{"formula": "Ta₅W₄(301) surface", "sg": "I4/mmm, tetragonal", "xc": "r2SCAN+rVV10", "surface energy σ [J m⁻²]": 3.33}
{"formula": "Fe₂Pt₃Al(010) surface", "sg": "Cmmm, orthorhombic", "xc": "r²SCAN", "surface energy σ [J m⁻²]": 1.98}
{"formula": "Ba2Ag2Te3", "sg": "C2/m", "case": "(10-1) surface", "xc": "r²SCAN", "surface energy σ [J m⁻²]": 0.26}
{"formula": "cubic Laves phase NdIr₂(100) surface", "xc": "r²SCAN", "surface energy σ [J m⁻²]": 1.97}